Computed values

Task: estimate the r²SCAN result for LiV2WO6 (space group R3).
Answer: calculated electronic band gap 0.27 eV